Ca2Rh3Ni (R-3m) by optB88-vdW (remark: doubtful: it includes the strain energy of another functional's geometry) → ΔE_f -0.51 eV per atom
GaAl3P3Sb (Cm) by PET-OMat-S (machine-learned potential) → ΔE_f -0.39 eV per atom
Bi3Hf4Zn4Sb (#107) by DFT-r2SCAN → ΔE_f -0.25 eV per atom
Pb5SSeTe3 (R3m) by BEEF-vdW → ΔE_f -0.34 eV per atom
ZnHgCd2Te4 (#38) by DFT-r2SCAN → ΔE_f -0.46 eV per atom
CuAgSn8 (C222) by DFT-HSE06 → ΔE_f 0.10 eV per atom
MgSrZnN2 (I4mm) by PET-OMat-S (machine-learned potential) → ΔE_f -0.36 eV per atom
CdMgK2P2 (#115) by DFT-r2SCAN → ΔE_f -0.64 eV per atom
AuPtIrTi (#47) by DFT-PBEsol → ΔE_f -0.57 eV per atom
SrGaP (P4/nmm) by DFT (LDA) → ΔE_f -0.74 eV per atom
Ru3AgNi2 (P3m1) by PET-OMat-S (machine-learned potential) → ΔE_f 0.17 eV per atom
ordered Sc0.5Ga0.5N (#160) by LAK (remark: doubtful: it includes the strain energy of another functional's geometry) → ΔE_f -1.18 eV per atom